In the lab, TiO2 (I41/amd) shows a bulk modulus of 179 GPa (anatase, K' refined as 4.5, high-pressure X-ray diffraction). Calculations on anatase (TiO2) with GGA-PBEsol yield a bulk modulus of 192 GPa.
Calculations on TiMoCN (space group P3m1, No. 156) with PET-OMAD-S (machine-learned potential) yield a bulk modulus of 283 GPa.
In the lab, unstrained GaAs (cubic, F-43m) shows a bulk modulus of 75 GPa. Calculations on GaAs (space group F-43m, No. 216) (in the GaP lattice) with SevenNet-0 (machine-learned potential) yield a bulk modulus of 95 GPa.
With SevenNet-0 (machine-learned potential), we obtain for Ca2CoVO6 (space group P4/mmm) a bulk modulus of 139 GPa.
Experiment gives NiF2 (P42/mnm) a bulk modulus of 119 GPa. With GGA-PBEsol, we obtain for rutile NiF2 (space group P42/mnm) a bulk modulus of 126 GPa.
With GFN1-xTB (tight binding), we obtain for Al3As2P (space group P3m1, No. 156) a bulk modulus of 68 GPa.
Calculations on TaSi5C6 (space group P3m1, No. 156) with MACE-MPA-0 (machine-learned potential) yield a bulk modulus of 205 GPa.
With PET-MAD-S 1.6 (machine-learned potential), we obtain for Cs2CdPbBr6 (space group Fm-3m, No. 225) a bulk modulus of 24 GPa.